Formula & Symmetry & System & Theory & Remark & Calculated VBM–CBM gap [eV] \\
\hline
Sc$_2$Zn & No. 139 & - & DFT-r2SCAN & - & 0.00 \\
SiS & No. 12 & - & HISS & - & 1.23 \\
MoVPt$_2$Se$_8$ & No. 3 & - & rVV10 & doubtful: the cells may differ in a second way, such as a distortion that only some of them made, so their differences needn't come from the stated change & 0.00 \\
RbCrSe2 & P-3m1 & (11-20) surface, 3.8 Å film & DFT-r2SCAN & - & 0.00 \\